## NbW in Cmme, (010) surface plane, 6.9 Å film
LDA results
remark: doubtful: it includes the strain energy of another functional's geometry
E_surf: 3.17 J m⁻²